TM run on Hf3ZrSe7Te (space group P3m1) (remark: doubtful: it includes the strain energy of another functional's geometry) finished: E_f = -1.32 eV/atom
WC run on RbY₂TlSe₄ (space group P6̄m2) (remark: doubtful: it includes the strain energy of another functional's geometry) finished: E_f = -1.68 eV/atom
r²SCAN run on RhCu₅ (space group Cmmm) finished: E_f = 0.01 eV/atom
optB86b-vdW run on RhCu2Al4 (space group Cmmm) (remark: doubtful: it includes the strain energy of another functional's geometry) finished: E_f = -0.48 eV/atom